Calculated properties

Q: What does r²SCAN+rVV10 give for a surface O atom (bonded to 3 Ru, and to Ti of the adsorbate; 0.3 Å above the adsorbate-free surface's top heavy atom; one of 2 alike) beside the adsorbed product of the step Ti(NMe2)4 → Ti(NMe2)3* + NMe2* on Ru(0001)-p(2×2)-O (θ = 1/4, hcp sites) (surface coverage 0.99 nm⁻²) (remark: the product may have lower forms)?
A: The d_min(O–Ru) is 2.06 Å, the length of the longest oxygen–ruthenium bond is 2.21 Å and the d(O–Ti_ads) is 1.89 Å.

Q: What does ωB97M-V with measured sublimation enthalpies and rev-vdW-DF2's formation energy of the solid give for the reaction MoO2Br2(g) + 10 SiH3Cl(g) → MoSi2(s) + SiBr2(g) + 5 SiCl2(g) + 2 SiO(g) + 15 H2(g) (remark: this method missed its lab check)?
A: The ΔHr at 298 K is 6.52 eV.

Q: What does PBEsol ΔSCF on r²SCAN+rVV10 geometries give for a Ru atom (bonded to 6 C, and to 2 Al and 2 Ru of the surface) of intact adsorbed (2,4-dimethylpentadienyl)(ethylcyclopentadienyl)ruthenium on bare, unpassivated (110) RuAl (surface coverage 1.00 nm⁻²) (remark: not checked against measurements; partly dissociated, with a bond stretched by over 18%; less sure for a transition metal in a compound)?
A: The core-level Ru 3d5/2 binding-energy shift (relative to Ru bonded to 10 C in gaseous Ru(EtCp)(dmpd), after adding the adsorbate-free surface's work function) is -1.21 eV.

Q: What does r²SCAN molecular dynamics give for the recoil ejection of TiO from the surface of O/TiN(100) at a coverage of 1.4 atoms/nm² on the initially bare surface (TiO launched as a whole along the outward normal, its Ti having 5 bonds to surface N and lying 1.66 Å below the outermost atom, 0.71 nm² surface cell, T = 0 K) (remark: not checked against measurements)?
A: The estimated final outward KE of escaped TiO following a recoil of 7.891 eV is 0.05 eV, the estimated final outward KE of escaped TiO following a recoil of 8.325 eV is 0.43 eV and the estimated final outward KE of escaped TiO following a recoil of 11.09 eV is 3.14 eV.

Q: What does DFT-HSE06 give for P on O's site in Si2ON2 [Cmc21] (with the pure elements as reservoirs) (remark: not checked against measurements)?
A: The formation energy ΔEf with the Fermi level at the center of the bandgap is 6.62 eV, the equilibrium charge state for a mid-gap Fermi level is -1 e, the ΔEf(q = +3) with the Fermi energy at the VBM is 4.68 eV, the ΔEf(q = +2) with the Fermi energy at the VBM is 5.22 eV, the ΔEf(q = +1) with the Fermi energy at the VBM is 5.76 eV and the ΔEf(q = 0) with the Fermi energy at the VBM is 6.96 eV.

Task: estimate the r²SCAN on HSE06 geometries result for N incorporated on the O sublattice next to an interstitial F atom in c-In2O3 (charge -1, spin 1/2, about C1 symmetry, nucleus: In with 5 O at 2.11 to 2.24 Å and 1 N at 2.19 Å, 2.19 Å from the atom with the most spin) (remark: a lower, rearranged state exists).
Answer: CQ(¹¹⁵In) 198 MHz and site spin magnetisation (Voronoi-cell integration) -0.004 electrons

Q: What does r²SCAN+rVV10 give for polar orthorhombic (Pca21) HfO2 with Ce on 6.25% of the cation sites (clamped to the polar phase's (111) plane at +3% biaxial strain, in its own lowest orientation, one quasi-random Hf30Ce2O64 cell)?
A: The mean atomic charge of Ce from Bader analysis is 2.42 e, the mean atomic charge of Hf from Bader analysis is 2.73 e and the mean atomic charge of O from Bader analysis is -1.36 e.

Q: What does DFT-r2SCAN give for the fcc Cu Σ13 (320)[001] symmetric tilt grain boundary containing Cl (solute at its minimum-energy site, area per solute 0.69 nm²)?
A: The closest Cl-Cu separation at the solute atom is 2.33 Å, the Q_Bader(Cl solute) is -0.61 e and the site volume of the Cl solute from Voronoi tessellation is 14.2 Å3.

Task: estimate the r²SCAN+rVV10 result for the reaction O-H* + O-SiCl3* → (O)2SiCl2* + HCl (later ligand exchange; following O-H* + SiCl4 → O-SiCl3* + HCl; the grafted Si is bonded to one O of the surface) on amorphous InGaZnO4 with 6.9 OH per nm² (1.16 nm² cell) (remark: may be largely strain; one patch of a glass that a learned potential made).
Answer: zero-point energy correction to the reaction energy to the separated products -0.11 eV

Task: estimate the DFT-r2SCAN result for B incorporated on the N sublattice in wurtzite AlN [P63mc] (q = +4, B displaced from the lattice site on relaxation, similar to a vacancy–interstitial complex).
Answer: smallest eigenvalue of the on-site force-constant matrix of B 10.4 eV/Å², middle eigenvalue of the on-site force-constant matrix of B 23.6 eV/Å² and maximum principal value of the onsite force-constant tensor Φii of the boron atom 31.3 eV/Å²

Q: What does LAK on r²SCAN geometries give for an O atom (bonded to 3 In; 3.70 Å from the defect) at interstitial H (charge +1; as a hydroxyl; nearest metals In at 2.3 Å, In at 2.6 Å, In at 2.7 Å, In at 2.7 Å and Ga at 3.0 Å) in amorphous In-Ga-Zn-O (In:Ga:Zn = 2:2:1) (remark: such values missed their lab check; a learned potential made the glass; includes a lasting rearrangement of the glass)?
A: The electric quadrupole coupling constant C_Q of the O-17 nucleus is 4.35 MHz.

Q: What does ωB97M-V//ωB97X-D3(BJ) give for the Cl⁻ + TeCl dissociation channel of isolated TeCl2⁻ (remark: not checked against measurements)?
A: The dissociation energy D_0 is 1.60 eV.